DFT results

the reaction W(CH3NCH2)* → W* + CH3NCH2* on W(110) was studied in rev-vdW-DF2, where its d(W–N) at the transition state for the bond being cleaved equals 2.90 Å, its transition-state imaginary-mode wavenumber with immobile slab atoms, sign dropped equals 160 cm^-1, its transition-state net Bader charge of the adsorbate equals -0.90 e and its zero-point energy correction to the forward activation energy equals -0.03 eV.